DFT results

Task: estimate the r2SCAN shifted to the HSE06 gap result for Zn2(TeO3)F2 [Pnma].
Answer: n (E ∥ a, λ = 589 nm) 1.93, refractive index n$_{b}$ at 589 nm 1.94 and RI at 589 nm (along c) 1.85

Task: estimate the r2SCAN result for Ta$_{2}$Pd$_{9}$Al [P4/mmm].
Answer: Im ε$_{inter}$ at ħω = 3 eV 22 and Im ε$_{inter}$ at ħω = 5 eV 7.4

Task: estimate the r2SCAN+rVV10 result for Bi$_{3}$S$_{4}$ [C2/m].
Answer: ρ × λ (worst axis) 115 ×10⁻¹⁶ Ω m²

Task: estimate the r2SCAN+U+rVV10 result for Ca$_{2}$MnI$_{6}$ [R$\bar{3}$].
Answer: energy offset ΔE to the next same-spin valence band 0.00 eV

Q: What does r2SCAN give for Y$_{6}$Pd$_{2}$S [P2$_{1}$/c]?
A: The average Bader charge of Y is 1.19 e, the average Bader charge of Pd is -2.69 e and the average Bader charge of S is -1.75 e.

Q: What does r2SCAN+U give for CaV(PO$_{4}$)$_{2}$ [C2/m]?
A: The mean local plus induced spin moment per V atom is 1 μ_B.

Q: What does r2SCAN give for Pd9In2Sb [P4/mmm]?
A: The shortest Pd–In bond length is 2.81 Å, the minimum Pd–Pd interatomic distance is 2.82 Å and the shortest Pd–Sb bond length is 2.82 Å.

Task: estimate the r2SCAN result for Sr2Pd4Zn3Ge [P-4m2].
Answer: Im ε$_{inter}$ at ħω = 3 eV 6.5 and Im ε$_{inter}$ at ħω = 5 eV 4.5

Task: estimate the r2SCAN shifted to the HSE06 gap result for K$_{2}$CuPt$_{2}$O$_{6}$ [C2/m].
Answer: refractive index at 589 nm normal to the ab plane 1.91, n (E ∥ a, λ = 589 nm) 2.22 and refractive index n$_{b}$ at 589 nm 2.24

Task: estimate the r2SCAN result for Ta$_{2}$CrFe [Cmcm].
Answer: cell volume per atom 14.8 Å3/atom

Task: estimate the r2SCAN result for Ca$_{5}$Mg$_{2}$Zn [Pbam].
Answer: cell volume per atom 32.4 Å3/atom

Q: What does r2SCAN give for La2FeGa2Ge4 [I4/mmm]?
A: The size of the Ge NMR quadrupolar coupling C$_{Q}$ is 19.7 MHz and the highest nuclear quadrupole resonance frequency of germanium is 3.28 MHz.